Simulation summary

NaAu(SO4)2 (P21/c)
functional: DFT-r2SCAN
conduction-band effective mass along a: 7.9 m₀